LC-ωPBE-D3(BJ)/SMD//B3LYP-D4 run on Si–Si bond cleavage by aqueous NH2O⁻ at the (100)-like SiF2-Si edge site of the H-terminated Si10 cage cluster, plus 3 explicit H2O, etchant conc. 1 M, proceeding associatively (remark: this method missed its lab check) finished: ΔGPC relative to isolated reactants (T = 25 °C) = -128.4 kJ/mol
LC-ωPBE-D3(BJ)/SMD//B3LYP-D4 run on hydrolysis of the Si–O bond in SiF3-OSn(OH)3 (tin silicate cluster model) by water in aqueous solution, model with 3 extra explicit waters, reacting associatively in pure water (remark: this method missed its lab check; includes the metal's uptake of water; the metal may hold too few waters; forms with a further bridge, which can be much lower, were left out) finished: ΔGPC relative to isolated reactants (T = 25 °C) = -33.7 kJ/mol
r2SCAN-D4/SMD//B3LYP-D4 run on H3PO4-induced splitting of Zr(OH)2F-OZr(OH)3 (ZrO2 model cluster) at its Zr–O bond under aqueous conditions, plus 3 explicit H2O, etchant conc. 1 M, route beginning with attachment of the incoming group to the metal (remark: this method missed its lab check; includes the metal's uptake of water; the metal may hold too few waters; forms with a further bridge, which can be much lower, were left out) finished: ΔGPC relative to isolated reactants (T = 25 °C) = -109.1 kJ/mol